Computed values

crystal, space group, system, theory, phonon thermal conductivity in the a direction inside one 100 nm grain [W/m-K], b-axis lattice thermal conductivity of a single 100 nm grain [W/m-K], phonon thermal conductivity in the c direction inside one 100 nm grain [W/m-K]
K3Sc3SnS8, R-3m, evaluated at temperature T = 300 K, DFT-r2SCAN, 2.4, 2.4, 1.2